Crystal  Symmetry  System  Theory  Remark  Result
the gas-phase ligand exchange VOCl3 + BH3 → VH(O)Cl2 + BH2Cl  -  -  ωB97M-V//ωB97X-D3(BJ)  not checked against measurements  ΔH of reaction at 298 K 20.4 kJ/mol; reaction Gibbs free energy (T = 100 °C, p = 1 bar) 9.5 kJ/mol; reaction Gibbs free energy (T = 200 °C, p = 1 bar) 6.6 kJ/mol; reaction Gibbs free energy (T = 300 °C, p = 1 bar) 3.8 kJ/mol; reaction Gibbs free energy (T = 400 °C, p = 1 bar) 1.0 kJ/mol
aqueous equilibrium [TiO(H2O)5]²⁺ + NO3⁻ + H⁺ ⇌ [Ti(NO3)(OH)(H2O)4]²⁺ + H2O  -  ligand, in any protonation state: nitrate  ωB97M-V/SMD//B3LYP-D4 with no outer waters and a literature proton hydration energy  not checked against measurements, and ωB97M-V/SMD's mean absolute error on binding constants is 8.1 log units  log10 equilibrium constant (25 °C) -8.9; standard Gibbs free energy of reaction at 25 °C 50.6 kJ/mol
Si(100)-(2×1), with one Cl on each dimer atom  -  etch step (*Si)GeCl3 + Cl(g) → *Si• + GeCl4(g) (Cl• breaking the last Ge-Si back bond, from the Ge side; once the site has reacted with 2 Cl2; Ge in place of the reacting Si atom), 1.18 nm² cell  HSE06-D3(BJ)//r2SCAN+rVV10 with a ωB97M-V cluster correction  r2SCAN+rVV10 missed its lab check on barriers; a lower path may exist; includes the strain of a crowded layer; semilocal DFT tends to lower or remove radicals' barriers; without the halogen atom's spin-orbit coupling  energy of the TS referenced to the separated reactants 0.36 eV
Pca2₁ ZrO2 with Y on 12.5% and Mo on 6.25% of the cation sites  -  no applied stress, one quasirandom Zr26Y4Mo2O64 supercell, single-domain homogeneous reversal by way of the T phase (P4_2/nmc)  HSE06 on r2SCAN+rVV10 geometries  not checked against measurements; the path passes a structure below both polar states; probably an upper bound  activation barrier for ferroelectric switching 9.2 meV per formula unit
gas-phase dissociation RhCp(CO)(NMe3)⁻ → RhCp(CO)⁻ + NMe3  -  -  ωB97M-V//ωB97X-D3(BJ)  not checked against measurements  E_diss at 0 K 0.11 eV
rutile TiO2 with 2 Ga for Ti and 1 W for Ti in 8 formula units  -  lowest arrangement found, stress-free, space group C2  r2SCAN+rVV10  not checked against measurements  effective number of nearest neighbors around W 5.9; maximum W displacement from the ideal position 0.10 Å; mean bond distance around Ga 1.979 Å; shortest Ga bond length 1.958 Å; effective number of nearest neighbors around Ga 6; maximum Ga displacement from the ideal position 0.02 Å
polar orthorhombic (Pca21) Hf0.5Zr0.5O2 with Te on 6.25% of the cation sites  -  fully relaxed, single Hf15Zr15Te2O64 SQS  r2SCAN+rVV10  not checked against measurements  isotropic aggregate bulk modulus, (K_V + K_R)/2 211 GPa; G_H 110 GPa
the reaction MoCl* + H* → Mo* + HCl* on Si-terminated tetragonal MoSi2(112)  -  -  r2SCAN+rVV10//rev-vdW-DF2  the same calculation in rev-vdW-DF2 missed its lab check; no saddle was found on the path  E_max(proposed path) − ΣE(separately adsorbed reactants) 2.57 eV
3C-SiC  F-43m  Gd on C's site  HSE06  a lower state may be missing; not checked against measurements  lowest stable defect charge state 0.00 e
the second intermediate in the aqueous cleavage of the In-N bond of In(OH)F(H2O)-NHIn(OH)2(H2O) (a cluster model of InN) by HF2⁻  -  3 further explicit waters, etchant at 1 mol/L, a path on which the metal first binds the new group; at this point: with the bond whole and a new group other than water on the metal  B3LYP-D4/C-PCM  -  In-N bond distance (bond to the leaving group) 2.197 Å
Ga2O3 with an amorphous structure  -  O atom (bonded to 3 Ga at 1.83 to 2.05 Å), sample 3, generated by quenching, no defect introduced  r2SCAN with semicore states  such values missed their lab check; a learned potential made the glass; the sign means little, as η is near 1  ¹⁷O quadrupolar coupling constant C_Q -2.55 MHz
gaseous SnI4  -  name: tin tetraiodide  binary-encounter-Bethe (BEB) theory on Hartree-Fock orbitals with an ωB97M-V threshold  not checked against measurements  total electron ionization cross section at 70 eV 23.5 Å²; total electron ionization cross section at 100 eV 21.3 Å²; total electron ionization cross section at 200 eV 15.3 Å²; total electron ionization cross section at 500 eV 8.29 Å²; total electron ionization cross section at 1000 eV 4.86 Å²
gaseous MoMeCl5⁻  -  doublet, anion of: pentachloro(methyl)molybdenum  ωB97X-D3(BJ)  -  net Hirshfeld charge on the Mo atom 0.59 e; net Hirshfeld charge on the Me ligand -0.19 e; lowest Hirshfeld (stockholder) charge at any one chlorine centre -0.36 e; most positive chlorine Hirshfeld atomic charge -0.23 e; Hirshfeld spin density on Mo 0.87; Hirshfeld spin population ρ_s(CH₃) -0.04
an isolated pair of neutral F and Tl atoms  -  lowest electronic state found, head-on collision, by centre-of-mass energy  scalar-relativistic MP2  not checked against measurements  turning-point distance for a collision energy of 300 eV 0.740 Å; turning-point distance for a collision energy of 1000 eV 0.521 Å; turning-point distance for a collision energy of 3000 eV 0.3528 Å
amorphous In-Zn-O with In:Zn = 1:3  -  Zn atom (neighbours O at 1.92, 1.93 and 2.03 Å; nearest metal Zn at 2.59 Å; 1.8 Å from the defect) with the most spin in its sphere at an O vacancy (charge +1; the missing O was bonded to 2 In and 2 Zn; nearest metals Zn at 1.8 Å, Zn at 2.3 Å, In at 2.4 Å, In at 2.6 Å and Zn at 2.8 Å)  HSE06 on r2SCAN geometries  a learned potential made the glass; it may ionize in a larger cell; this form is never the stable one in HSE06  atomic s spin population ρ_s in the PAW sphere 0.079 electrons; p contribution to the atom's net spin in its projector augmented-wave (PAW) sphere 0.060 electrons; d component of the site-projected spin magnetisation (PAW sphere) -0.003 electrons
gas-phase reaction SeEt2 + NH3 → SeEt(NH2) + C2H6  -  -  CCSD(T)//PBE0-D3(BJ)  not checked against measurements  enthalpy change of the reaction at 298 K 42.4 kJ/mol
amorphous HfO2 with 6.7 OH per nm²  -  inhibitor layer of hexanethiol (bound by HexSH + OH* → C6H13S* + H2O), 1.19 nm² cell  HSE06-D3(BJ)//r2SCAN+rVV10  r2SCAN+rVV10 missed its lab check on layers' densities and losses; one patch of a glass that a learned potential made  differential adsorption reaction energy per molecule, 0 → 0.8 molecules/nm² (negative = exothermic) -0.76 eV; differential adsorption reaction energy per molecule, 0.8 → 1.7 molecules/nm² (negative = exothermic) -0.61 eV; differential adsorption reaction energy per molecule, 1.7 → 2.5 molecules/nm² (negative = exothermic) -0.07 eV; differential adsorption reaction energy per molecule, 2.5 → 3.3 molecules/nm² (negative = exothermic) -0.25 eV
gaseous PF4⁻  -  singlet, anion of: phosphorus tetrafluoride  ωB97X-D3(BJ)  -  net Hirshfeld charge on the P atom 0.12 e; lowest Hirshfeld (stockholder) charge at any one fluorine centre -0.34 e; most positive fluorine Hirshfeld atomic charge -0.22 e
Σ29 (423)[11-2] symmetric tilt grain boundary in bcc Mo  -  -  PBEsol + Landauer transport  the same calculation in r2SCAN missed its lab check  area-normalized resistance 0.800 fΩ m²; average electron reflection coefficient 49.8 %; areal Landauer conductance 0.6226 ×10¹⁵ S/m²
zinc-blende SiGe  F-43m  P on Si's site, an ordered alloy, charge +1, atom: Si with 4 Ge at 2.40 to 2.41 Å, 3.9 Å from the defect  r2SCAN ΔSCF  such values missed their lab check; metastable, as the same atoms form a lower defect; one k-point can split like atoms by about 0.3 eV; the frozen core may make Si's shifts 10 to 20% too large  ΔE_B(Si 2p) relative to the perfect crystal 0.29 eV; Si 2p BE shift due to initial-state effects, relative to the perfect lattice 0.29 eV; ΔE_B(Si 2p) due to final-state effects (vs. the pristine host) 0.00 eV
isolated neutral B–Kr atom pair  -  lowest of the calculated electronic states  scalar-relativistic r2SCAN  -  gap from the lowest to the next electron configuration found with the atoms 1.6 Å apart 0.46 eV; gap from the lowest to the next electron configuration found with the atoms 1.8 Å apart 0.87 eV; gap from the lowest to the next electron configuration found with the atoms 2.6 Å apart 0.76 eV; gap from the lowest to the next electron configuration found with the atoms 2.8 Å apart 0.48 eV; gap from the lowest to the next electron configuration found with the atoms 3 Å apart 0.29 eV
gaseous W(CO)(NO)  -  name: carbonyl(nitrosyl)tungsten  ωB97M-V//ωB97X-D3(BJ)  -  tungsten 5d content of the orbital vacated by vertical electron removal 71 %; oxygen 2p content of the orbital vacated by vertical electron removal 15 %; carbon 2p content of the orbital vacated by vertical electron removal 12 %; root-mean-square radius of the orbital emptied on vertical ionisation 1.6 Å
Ga-O hydrolysis step in acidic wet etching of Ga2O3 (modeled by the GaF2(H2O)-OGa(OH)2(H2O) cluster) with aqueous H3O⁺  -  hydrolytic pathway, 1 M etchant, 3 added explicit waters  ωB97M-V/SMD//B3LYP-D4  this method missed its lab check; the change with temperature is unreliable; the metal has fewer neighbors than in many solids, so may react far more easily than its film; the metal may hold too few waters; ωB97M-V's barriers on metals are below measured ones; forms with a further bridge, which can be much lower, were left out  ΔG‡(80 °C, largest rise from reactants or any earlier minimum) 43.3 kJ/mol; log₁₀(k_TST/s⁻¹) per bond (80 °C, [etchant] = 1 M) 6.5; ΔG‡(160 °C, largest rise from reactants or any earlier minimum) 45.8 kJ/mol; log₁₀(k_TST/s⁻¹) per bond (160 °C, [etchant] = 1 M) 7.4
isolated neutral C–Ar atom pair  -  lowest state found, E(AB) − E(A) − E(B)  scalar-relativistic PBE0  not checked against measurements  pair potential V(r) at r = 0.8 Å 74.05 eV; pair potential V(r) at r = 0.9 Å 44.04 eV; pair potential V(r) at r = 1 Å 26.27 eV; pair potential V(r) at r = 1.1 Å 15.84 eV; pair potential V(r) at r = 1.2 Å 9.709 eV; pair potential V(r) at r = 1.3 Å 6.076 eV
isolated neutral Ag–Ir atom pair  -  lowest state found, E(AB) − E(A) − E(B)  scalar-relativistic r2SCAN  not checked against measurements  pair potential V(r) at r = 0.9 Å 433.2 eV; pair potential V(r) at r = 1 Å 266.3 eV
α-cristobalite SiO2(101) with 2.4 OSiMe3 and 2.4 OH per nm²  -  etch step (*O)Si(CH3)3 + HF(g) → (*O)SiF(CH3)2 + CH4(g) (HF replacing CH3), 1.63 nm² cell  transition-state theory on ωB97M-V//r2SCAN+rVV10 with a CCSD(T) cluster correction  r2SCAN+rVV10 missed its lab check on barriers  log10 of the gas-surface reaction rate per open site in s⁻¹ at 1 Torr and 25 °C, gas phase as the initial state -22.8; log10 of the gas-surface reaction rate per open site in s⁻¹ at 1 Torr and 250 °C, gas phase as the initial state -12.0; log10 of the gas-surface reaction rate per open site in s⁻¹ at 1 Torr and 600 °C, gas phase as the initial state -6.2; base-10 logarithm of the forward rate constant in s⁻¹ at 25 °C, with the adsorbed state as the initial state -18.3; base-10 logarithm of the forward rate constant in s⁻¹ at 250 °C, with the adsorbed state as the initial state -5.4; base-10 logarithm of the forward rate constant in s⁻¹ at 600 °C, with the adsorbed state as the initial state 1.5
isolated neutral Cs–La atom pair  -  pair potential normalized to the Coulomb repulsion of the bare nuclei, lowest electronic state obtained  scalar-relativistic r2SCAN  not checked against measurements; r2SCAN's free La atom has a configuration that isn't the lowest in CCSD(T)  Coulomb screening function at an internuclear distance of 2 Å 0.000529; Coulomb screening function at an internuclear distance of 2.2 Å 0.000279; Coulomb screening function at an internuclear distance of 2.4 Å 0.000134; Coulomb screening function at an internuclear distance of 2.6 Å 5.25e-05; Coulomb screening function at an internuclear distance of 2.8 Å 7.12e-06; Coulomb screening function at an internuclear distance of 3 Å -1.72e-05
hydroxylated monoclinic ZrO2(-111), with 4.5 bridging OH per nm²  -  tetrakis(dimethylamido)hafnium adsorbed on a full inhibitor layer of butanal (bound by butanal + H* → C4H9O*; 3.0 per nm²), less one molecule per cell,, 1.33 nm² cell  ωB97M-V//r2SCAN+rVV10  not checked against measurements  molecular adsorption energy (negative if bound) -2.50 eV
gas-phase dissociative ionization e⁻ + Hguan → (CH3)2NC(NH)NCH(CH3)2 + iPr⁺ + 2 e⁻  -  parent molecule: N,N'-diisopropyl-N'',N''-dimethylguanidine  B2GP-PLYP-D3(BJ)//ωB97X-D3(BJ)  this method's mean absolute error is over its lab check's limit  0 K thermochemical threshold energy 10.66 eV
non-crystalline In–Ga–Zn oxide with [In]:[Ga]:[Zn] = 1:1:4  -  O atom (bonded to 1 In and 2 Zn; to 1 In and 3 Zn without the defect; 3.71 Å from the defect) at interstitial H (charge -1; as a hydroxyl; nearest metals Ga at 2.5 Å, In at 2.5 Å, In at 2.6 Å, In at 2.7 Å and Zn at 2.8 Å)  LAK on r2SCAN geometries  such values missed their lab check; a learned potential made the glass; it may ionize in a larger cell; metals trap two of the electrons, and in HSE06 such forms are almost never as stable as charge +1; includes a lasting rearrangement of the glass  ¹⁷O quadrupolar coupling constant C_Q 2.83 MHz
amorphous MoO3 with an OH density of 4.1 nm⁻², as a model of native Mo oxide  -  acetic acid adsorbed, 1.46 nm² supercell  r2SCAN+rVV10  one patch of a glass that a learned potential made  nearest-neighbor distance from the molecule's O to surface H 1.61 Å; nearest-neighbor distance from the molecule's H to surface O 1.65 Å; adsorbate net charge from Bader analysis 0.04 e
ZnInGaO4  R3m, rhombohedral  Li substituting for Zn, ordered host, defect charge -1, defect density 1E20/cm³, carrier scattering of phonons omitted, direction-averaged  PBEsol (partly with r2SCAN force constants) + T-matrix and Boltzmann transport  the same calculation in r2SCAN missed its lab check on dopants that give free carriers; the defect's scattering is probably a little low; the real, disordered material conducts heat much less well  lattice thermal conductivity at 300 K with defect scattering from force-constant changes only 21.3 W m-1 K-1